When N substituting for O neighboring Sr substituting for Hf in ordered Hf₀.₅Zr₀.₅O₂ in Pc (polar orthorhombic phase, Hf and Zr in alternate (001) planes, charge +2, spin 1/2, on the O site with 2 Hf and 1 Zr at a mean 2.11 Å, about C1 symmetry, nucleus: Zr with 6 O at 1.99 to 2.48 Å and 1 N at 2.23 Å, 2.23 Å from the atom with the most spin) is calculated with PBEsol on HSE06 geometries, the ⁹¹Zr quadrupole coupling constant C_Q is 71.5 MHz and the site spin magnetisation (Voronoi-cell integration) is 0.022 electrons.

When Ir on Zr's site in monoclinic ZrO2 in P21/c (charge -2, spin 1/2, about C1 symmetry, nucleus: Zr with 7 O at 2.05 to 2.34 Å, 3.63 Å from the atom with the most spin) is calculated with HSE06 (remark: not checked against measurements; this charge is never the stable one; the sign means little, as η is near 1), the ⁹¹Zr quadrupole coupling constant C_Q is 28.7 MHz and the nuclear quadrupole coupling asymmetry η is 0.91.

When P substituting for Si neighboring a vacant O site in zircon (ZrSiO₄) (charge 0, spin 1/2, about Cs symmetry, nucleus: Zr with 7 O at 2.15 to 2.29 Å, with the most spin) is calculated with r2SCAN on HSE06 geometries (remark: not checked against measurements), the ⁹¹Zr quadrupole coupling constant C_Q is 14.5 MHz.